{"formula": "SrZnCr(PO4)2", "sg": "P-1", "case": "(01-1) surface, ending in 2 O over O and Cr, from the bulk band edges", "xc": "r2SCAN+U", "EA [eV]": 2.60}
{"formula": "GaCrTeO6", "sg": "P42nm, tetragonal", "case": "(101) facet, top layer O, then Cr, from the bulk band edges", "xc": "HSE06 hybrid DFT", "valence band maximum below the vacuum level [eV]": 7.30}
{"formula": "4H-SiC", "case": "V_C-Cl_C associate", "xc": "r2SCAN meta-GGA", "lowest obtained energy ΔE_min at 4.35 Å defect spacing and charge +3, measured from the closest-pair configuration [eV]": 1.35, "lowest obtained energy ΔE_min at 4.36 Å defect spacing and charge +3, measured from the closest-pair configuration [eV]": 1.45}
{"formula": "B-Ta2O5", "case": "As_Ta center", "xc": "r2SCAN with HSE06 band edges", "ZPL for capture of a valence-band hole (initial charge state -2) [eV]": 2.61, "relaxation energy for hole capture in charge state -2 [eV]": 0.86, "average vibrational quantum for hole capture by a center of charge -2 [meV]": 78, "Huang–Rhys factor S (lower bound, hole capture, q = -2)": 11.1, "classical hole capture barrier from the configuration coordinate diagram (initial charge -2) [eV]": 0.88, "photoluminescence peak energy for radiative recombination of a valence-band hole with the defect in charge state -2 [eV]": 1.75}